Within LDA, Mg6TiO8 [Fm-3m] (+2% uniaxial strain along [001]) is found to have a volume per atom of 9.7 Å³/atom.

Within HSE06, AsSe₅Zr₄ [C2/m] is found to have a density of electronic states g(E) within roughly 0.2 eV on either side of the Fermi level of 0.306 states/eV per atom.

Ba₄O₁₂TiZr₃ [P4/mmm] (under an applied pressure of 2 GPa) was studied in PBEsol, where its conduction-band effective mass equals 0.69 mₑ.

GeMnRu [P6₃/mmc] (lattice fixed to that of MnCoGe) was studied in HSE06, where its density of electronic states g(E) within roughly 0.2 eV on either side of the Fermi level equals 0.266 states/eV per atom, its spin polarization ratio near the Fermi energy equals 17.73 % and its highest spin moment of any atom equals 3.713 μB.

AuF₂Li [R3̄m] was studied in PBEsol, where its volume per atom equals 11.7 Å³/atom.

Bi₂CuK₄Rb [R3̄m] was studied in HSE06, where its bulk modulus B0 equals 14 GPa.

AsCaPRb₂Sr [Pm] was studied in PBEsol, where its direction-averaged hole mass mh (harmonic mean) equals 0.961 mₑ.

Within PBEsol, Ag2CuAl [P4/mmm] is found to have a bulk modulus B0 of 128 GPa.

Within r2SCAN+D3(BJ), H₈Si [I4̄m2] (remark: doubtful) is found to have a conduction-band effective mass of 0.82 mₑ.

Within r2SCAN, Zr4N3 [R3m] (+0.8% biaxial strain in the (0001) plane) is found to have an E(ε) − E(0) of 2.096 meV atom⁻¹ and a half-trace of the in-plane stress tensor (compression negative) of 3.110 GPa.

Within MS0, UCo2In [Fm-3m] (remark: doubtful) is found to have an E_form of -0.07 eV/atom.

Within HSEsol, Fe₆In₂Pb₃Sn [Imm2] (under an applied pressure of 9 GPa) (remark: not the ground state; doubtful: a reported test of magnetic order or of stability may not show what is said of it) is found to have a total magnetic moment per atom of 1.29 Bohr magnetons per atom.

CRe₂Si₂Y₂ [C2/m] was studied in r2SCAN, where its density of electronic states g(E) within roughly 0.2 eV on either side of the Fermi level equals 0.518 states/eV per atom.

Within PET-OMat-S (machine-learned potential), triuranium silicide [Pm3̄m] is found to have an energy difference ΔE with respect to the Fmmm phase of 27.12 meV atom⁻¹.

LiNiScSi [F4̄3m] was studied in B3LYP, where its volume per atom equals 13.4 Å³/atom.

Within LDA, CuGaInTe₄ [P222] is found to have an E_form of -0.12 eV/atom.

CuGaMg₄ [I422] (under an applied pressure of 8 GPa) was studied in PET-MAD-S 1.6 (machine-learned potential), where its volume per atom equals 16.8 Å³/atom.

B₄LaNb [P6/mmm] was studied in HSE03, where its calculated bandgap energy equals 0.00 eV.

AgGaTe2 [I-42d] (+1% uniaxial strain along [110], other dimensions held) was studied in HSE06, where its calculated direct gap Eg,dir equals 1.156 eV, its direction-averaged hole mass mh (harmonic mean) equals 0.211 mₑ, its E(ε) − E(0) equals 0.629 meV atom⁻¹ and its uniaxial stress (tension positive) equals 0.716 GPa. When unstrained AgGaTe2 (chalcopyrite, I-42d) is measured, the band gap is 1.32 eV (300 K).

Co₆FePt₇ [C2/m] (+2% (001) biaxial strain) was studied in PBEsol, where its lattice constant a equals 8.416 Å, its unit-cell parameter b equals 3.836 Å, its cell parameter along the c axis equals 11.64 Å, its volumetric mass density equals 15.86 g cm⁻³, its ⟨dNN⟩ equals 2.599 Å and its shortest Co nearest-neighbour distance equals 2.596 Å.

AgS₂Tm [R3̄m] (lattice fixed to that of KTmS₂) was studied in PBEsol+SOC, where its density of electronic states g(E) within roughly 0.2 eV on either side of the Fermi level equals 2.118 states/eV per atom, its highest spin moment of any atom equals 1.415 μB and its magnitude of the largest atomic orbital magnetic moment equals 2.490 μB.

Ga₃Se₄ [R3̄m] was studied in rev-vdW-DF2, where its E_form equals -0.46 eV/atom.

zinc sulphide [P3m1] (+2% (101̄0) biaxial strain) was studied in HLE17, where its calculated direct gap Eg,dir equals 3.087 eV. Measurements on unstrained ZnS (sphalerite, F-43m) find a band gap of 3.6 eV (at Γ).

Co₂FeNPt [P4/mmm] (under an applied pressure of 3 GPa) was studied in HSE06, where its density of electronic states g(E) within roughly 0.2 eV on either side of the Fermi level equals 0.220 states/eV per atom, its spin polarization ratio near the Fermi energy equals -58.19 % and its highest spin moment of any atom equals 3.250 μB.

Within LDA, Al₅NiPtRu₃ [P4mm] is found to have a calculated bandgap energy of 0.00 eV.

HgPbSe₄Sn₂ [Cmmm] was studied in HSE06 (remark: doubtful), where its density of electronic states g(E) within roughly 0.4 eV on either side of the Fermi level equals 0.103 states/eV per atom.

Within PBEsol, BaHfAs2O8 [C2/m] is found to have a volume per atom of 15.8 Å³/atom.

CoMnZn₄ [Immm] (lattice fixed to that of MnRuZn₄) was studied in HSE12, where its calculated bandgap energy equals 0.00 eV.

TiWPt2Si2 [P21/m] was studied in r2SCAN, where its E_form equals -0.68 eV/atom.

PdSi₂ [I4/mmm] was studied in LDA (remark: doubtful: it includes the strain energy of another functional's geometry), where its energy difference ΔE with respect to the C2/m phase equals 232.2 meV atom⁻¹.

Within r2SCAN, LaNiO₃ [Imma] is found to have a distance from Ni to its farthest first-shell neighbor of 1.927 Å.

Within r2SCAN, B₃W₂ [Cmcm] (lattice fixed to that of Cr₂B₃) is found to have a bulk modulus B0 of 722 GPa.